With AM05, we obtain for a (110)-oriented film of AgAuSc (thickness of about 7 Å, with substitution of the outermost Ag by Pd) a work function of 3.50 eV.